| compound | symmetry | theory | result |
|---|---|---|---|
| GdRbF4 | P4/mmm, #123 | r2SCAN with spin–orbit coupling | Gd orbital moment for magnetization along the c axis 0.015 Bohr magnetons; Gd orbital moment for magnetization along [110] 0.015 Bohr magnetons |
| PdRhCo | Cmcm, #63 | r2SCAN with spin–orbit coupling | μ_orb of Rh (spins ∥ b) 0.071 Bohr magnetons; Co orbital moment for magnetization along the c axis 0.086 Bohr magnetons; Rh orbital moment for magnetization along the c axis 0.074 Bohr magnetons; Pd orbital moment for magnetization along the c axis 0.035 Bohr magnetons |
| V2MnMgO6 | C2/c, #15 | r2SCAN with spin–orbit coupling | V orbital magnetic moment (spin quantization axis along [−0.13 0 1]) -0.013 Bohr magnetons |
| Pt6Ni5Co | Cmmm, #65 | r2SCAN with spin–orbit coupling | Co orbital magnetic moment (spin quantization axis along a) 0.067 Bohr magnetons |
| In2Ni15La2 | R-3m, #166 | r2SCAN with spin–orbit coupling | La orbital moment for magnetization along the c axis -0.007 Bohr magnetons; La orbital magnetic moment (spin quantization axis along a) -0.008 Bohr magnetons |
| PdIr2Ni | R-3m, #166 | r2SCAN with spin–orbit coupling | Ni orbital moment for magnetization along the c axis 0.037 Bohr magnetons; Ni orbital magnetic moment (spin quantization axis along a) 0.012 Bohr magnetons; Ir orbital magnetic moment (spin quantization axis along a) -0.013 Bohr magnetons |
| Pd14FeTa | P4/mmm, #123 | r2SCAN with spin–orbit coupling | Fe orbital moment for magnetization along the c axis 0.058 Bohr magnetons; Fe orbital magnetic moment (spin quantization axis along a) 0.064 Bohr magnetons |
| Al2NiFe | P4/mmm, #123 | r2SCAN with spin–orbit coupling | Fe orbital moment for magnetization along the c axis 0.035 Bohr magnetons; Fe orbital magnetic moment (spin quantization axis along a) 0.037 Bohr magnetons |
| Pt5Pd6Rh | Immm, #71 | r2SCAN with spin–orbit coupling | μ_orb of Rh (spins ∥ b) 0.059 Bohr magnetons; Rh orbital magnetic moment (spin quantization axis along a) 0.127 Bohr magnetons |
| Al3NiCo2 | P4/mmm, #123 | r2SCAN with spin–orbit coupling | Co orbital magnetic moment (spin quantization axis along a) 0.027 Bohr magnetons; Co orbital moment for magnetization along the c axis 0.027 Bohr magnetons |
| Pt9NiCr2 | P4/mmm, #123 | r2SCAN with spin–orbit coupling | Ni orbital moment for magnetization along the c axis 0.024 Bohr magnetons; Ni orbital magnetic moment (spin quantization axis along a) 0.017 Bohr magnetons |
| MoFe2Sr3O9 | P-3m1, #164 | r2SCAN with spin–orbit coupling | Fe orbital moment for magnetization along the c axis 0.017 Bohr magnetons; Fe orbital magnetic moment (spin quantization axis along a) 0.017 Bohr magnetons |
| LaFeC2 | Amm2 | r2SCAN with spin–orbit coupling | Fe orbital magnetic moment (spin quantization axis along [0 0.32 1]) 0.044 Bohr magnetons; Fe orbital magnetic moment (spin quantization axis along a) 0.029 Bohr magnetons |
| AlCo2La | R-3m, #166 | r2SCAN with spin–orbit coupling | Al orbital moment for magnetization along the c axis -0.003 Bohr magnetons; Al orbital magnetic moment (spin quantization axis along a) 0.002 Bohr magnetons |
| Mn2TeSe3 | P-3m1, #164 | r2SCAN with spin–orbit coupling | Te orbital moment for magnetization along the c axis 0.053 Bohr magnetons; Se orbital moment for magnetization along the c axis 0.018 Bohr magnetons; Te orbital magnetic moment (spin quantization axis along a) 0.040 Bohr magnetons; Se orbital magnetic moment (spin quantization axis along a) 0.012 Bohr magnetons |
| NaGdMo2O8 | I-4 | r2SCAN with spin–orbit coupling | Gd orbital moment for magnetization along the c axis 0.014 Bohr magnetons; Gd orbital magnetic moment (spin quantization axis along a) 0.014 Bohr magnetons |
| GaFe4 | I4/m, #87 | r2SCAN with spin–orbit coupling | Fe orbital moment for magnetization along the c axis 0.051 Bohr magnetons; Fe orbital magnetic moment (spin quantization axis along a) 0.057 Bohr magnetons |
| NiRh4Pt3 | I4/mmm | r2SCAN with spin–orbit coupling | Ni orbital moment for magnetization along the c axis 0.039 Bohr magnetons; Rh orbital moment for magnetization along the c axis 0.051 Bohr magnetons |
| Ir5Ru2Fe2 | C2/m, #12 | r2SCAN with spin–orbit coupling | Fe orbital magnetic moment (spin quantization axis along [−0.14 0 1]) 0.092 Bohr magnetons; Ru orbital magnetic moment (spin quantization axis along [−0.14 0 1]) 0.008 Bohr magnetons; μ_orb of Ru (spins ∥ b) 0.018 Bohr magnetons |
| Mn2NbZr | P4/mmm, #123 | r2SCAN with spin–orbit coupling | Mn orbital moment for magnetization along the c axis -0.002 Bohr magnetons; Mn orbital magnetic moment (spin quantization axis along a) 0.003 Bohr magnetons |
| PtNiCoTa | Pmmm, #47 | r2SCAN with spin–orbit coupling | Co orbital moment for magnetization along the c axis 0.063 Bohr magnetons; μ_orb of Co (spins ∥ b) 0.033 Bohr magnetons |
| Al2Fe2CaC | P4/mmm, #123 | r2SCAN with spin–orbit coupling | Fe orbital moment for magnetization along [110] 0.040 Bohr magnetons; Fe orbital moment for magnetization along [1 −1 0] 0.045 Bohr magnetons |
| Ga2Mn3CrC2 | P3m1, #156 | r2SCAN with spin–orbit coupling | Cr orbital moment for magnetization along the c axis -0.012 Bohr magnetons; Cr orbital magnetic moment (spin quantization axis along a) -0.007 Bohr magnetons |
| AgPd6Fe | P4/mmm, #123 | r2SCAN with spin–orbit coupling | Fe orbital moment for magnetization along the c axis 0.069 Bohr magnetons; Fe orbital magnetic moment (spin quantization axis along a) 0.061 Bohr magnetons |
| Ni2NbHfSi4 | P4mm, #99 | r2SCAN with spin–orbit coupling | Hf orbital moment for magnetization along the c axis 0.001 Bohr magnetons; Nb orbital moment for magnetization along the c axis 0.009 Bohr magnetons; Hf orbital magnetic moment (spin quantization axis along a) -0.013 Bohr magnetons |
| Pd2Rh5Fe4 | C2/m, #12 | r2SCAN with spin–orbit coupling | μ_orb of Pd (spins ∥ b) 0.037 Bohr magnetons; Pd orbital moment for magnetization along [304] 0.039 Bohr magnetons |
| FeW2Ta3 | P4/mmm, #123 | r2SCAN with spin–orbit coupling | W orbital moment for magnetization along the c axis 0.009 Bohr magnetons; W orbital magnetic moment (spin quantization axis along a) 0.005 Bohr magnetons |
| CrMgK2F6 | I4/mmm, #139 | r2SCAN with spin–orbit coupling | Cr orbital magnetic moment (spin quantization axis along a) -0.010 Bohr magnetons |
| Al2MnSc8 | Immm, #71 | r2SCAN with spin–orbit coupling | Mn orbital moment for magnetization along the c axis 0.015 Bohr magnetons; Mn orbital magnetic moment (spin quantization axis along a) 0.011 Bohr magnetons |
| MnCuYTe3 | Cmcm, #63 | r2SCAN with spin–orbit coupling | μ_orb of Mn (spins ∥ b) 0.038 Bohr magnetons; Mn orbital moment for magnetization along the c axis 0.032 Bohr magnetons |
| PtMnTi2C | P4/mmm, #123 | r2SCAN with spin–orbit coupling | Mn orbital moment for magnetization along the c axis 0.028 Bohr magnetons; Mn orbital magnetic moment (spin quantization axis along a) 0.000 Bohr magnetons |
| Zn10Co2Y | Fmmm, #69 | r2SCAN with spin–orbit coupling | Y orbital magnetic moment (spin quantization axis along a) 0.007 Bohr magnetons |